Computed values

bare β-Si3N4 (10-10) surface, surface Si atom (bonded to 3 N, and to Cl of the adsorbate; 0.4 Å above the adsorbate-free surface's top heavy atom; Si-N 1.69 to 1.76 Å, Si-adsorbate Cl 2.04 Å; one of 2 alike) beside reacted ZrCl4 (split into Cl2Zr (on N and Si) and 2 × Cl (on Si)), coverage 0.76 × 10¹⁴ cm⁻²; HSE06 ΔSCF on r2SCAN+rVV10 geometries (remark: its lab check passed, but had no case like this; other products may be lower); BE(Si 2p3/2) relative to E_vac of the surface prior to adsorption (single-line experimental calibration) 108.07 eV; Si 2p3/2 BE shift from the substrate signal 0.63 eV
F-covered α-cristobalite SiO2(101) (F coverage = 4.9 nm⁻²), surface Si atom (bonded to F and 3 O, and to N of the adsorbate; 1.2 Å below the adsorbate-free surface's top heavy atom) beside intact adsorbed SiMe2(NMe2)2, coverage 0.61 × 10¹⁴ cm⁻²; r2SCAN ΔSCF on r2SCAN+rVV10 geometries (remark: its lab check passed, but had no case like this); BE(Si 2p3/2) relative to E_vac of the surface prior to adsorption (single-line experimental calibration) 109.44 eV; Si 2p3/2 BE shift from the substrate signal -0.34 eV; Si 2p3/2 core-level shift excluding final-state screening, relative to the same line of the substrate 0.01 eV; ΔBE_final(Si 2p3/2) vs. substrate peak -0.35 eV